First-principles data

According to AM05, Re substituting for Si in FeSi2 (P4/mmm) (1 in 16) has an electronic density of states near the Fermi level (within about 0.4 eV) of 0.498 states/eV per atom.

At the r2SCAN+rVV10 level, rhombohedral In3Se4 (R-3m) shows an electronic density of states near the Fermi level (within about 0.4 eV) of 0.170 states/eV per atom.

According to HSE06 hybrid DFT, a neutral native Cu interstitial (Cu_i) in hexagonal CaCu2Zn9 (P6/mmm) (36-atom host supercell) has an electronic density of states near the Fermi level (within about 0.4 eV) of 0.203 states/eV per atom.

According to DFT (PBEsol), rhombohedral KGdS2(11-20) (R-3m) (8.1 Å thick) has an E_vac − E_VBM of 4.54 eV.

At the HISS level, a (110) film of Pb3SnSe4 (about 12 Å thick ({100} on the underlying cubic axes), with Ge for the outermost Sn) shows a calculated Eg (direct) of 1.472 eV.

According to DFT (PBEsol), cubic YAuAgAl (F-43m) has an electronic density of states near the Fermi level (within about 0.2 eV) of 0.382 states/eV per atom, a mean magnitude of the group velocity on the Fermi surface of 6.885 10⁵ m/s, a Hill-averaged shear modulus GH of 13.65 GPa, a Young's modulus E in the Hill approximation of 39.24 GPa, an elastic modulus C11 of 126.5 GPa and an elastic modulus C12 of 94.96 GPa.

According to BEEF-vdW, tetragonal V2MoWO10 (P-4) (remark: doubtful: the gap is so narrow that the bands may be inverted) has a directional harmonic mean hole mass ⟨1/mh*⟩⁻¹ of 2.401 m0.

According to BEEF-vdW, monoclinic Ti4Mo(010) (P2_1/m) (6.5 Å thick) has an electronic density of states near the Fermi level (within about 0.2 eV) of 1.881 states/eV per atom.

At the DFT (PBEsol) level, elpasolite K2NaCrF6(110) (11.7 Å thick) shows a largest local magnetic moment (spin contribution) of 2.488 Bohr magnetons.

At the r2SCAN meta-GGA level, a neutral Fe vacancy (V_Fe) (site 3 of 3) in orthorhombic ZrFe12 (Immm) (26-atom host supercell) shows an electronic density of states near the Fermi level (within about 0.4 eV) of 0.648 states/eV per atom, a spin polarization near the Fermi level of -47.81 %, a net μ_spin per cell of 57.74 Bohr magnetons and a largest local magnetic moment (spin contribution) of 2.898 Bohr magnetons.

According to PET-OMAD-S (machine-learned potential), tetragonal Al2SiTe(110) (I-42d) (6.3 Å thick) has a surface energy of 0.71 J/m².

At the HSE06 hybrid DFT level, a neutral N vacancy (V_N) (next to 2 Ga and 2 In) in monoclinic In3Ga2AlN6 (P2) (24-atom host supercell) shows a calculated ε(lowest unoccupied) − ε(highest occupied) of 0.000 eV.

According to r2SCAN meta-GGA, a substitutional Pt impurity at the Fe site (Pt_Fe) in tetragonal ZrTiFe2Ir2Al2 (P-4m2) (substituted fraction x = 1/8) (remark: doubtful) has a net μ_spin per cell of 2 Bohr magnetons and a largest local magnetic moment (spin contribution) of 1.462 Bohr magnetons.

At the r2SCAN meta-GGA level, Zr3Pt3ZnAl2 (Amm2) shows an electronic density of states near the Fermi level (within about 0.2 eV) of 0.463 states/eV per atom.

According to r2SCAN meta-GGA, monoclinic FeRhS4(010) (P2_1/c) (8.2 Å thick) has a vacuum work function of 4.77 eV.

According to DFT (PBEsol), monoclinic Nb2Co7(001) (C2/m) (11.7 Å thick) has a nearest-neighbor distance averaged over all atoms of 2.379 Å, a film thickness t from the outermost nuclear positions of 9.874 Å and a minimum distance between any two atoms of 2.259 Å.